Calculated properties

compound & space group & method & remark & enthalpy of mixing ΔH$_{mix}$ with respect to pure P3221 selenium and P3221 sulfur [meV/atom] \\
\hline
monoclinic S$_{2}$Se & C2 & PET-OMat-S+D3(BJ) (machine-learned potential) & doubtful: the cell and its end members may not have kept one structure & 23.30 \\
monoclinic SSe$_{2}$ & C2 & rev-vdW-DF2 & doubtful: it includes the strain energy of another functional's geometry & 23.82 \\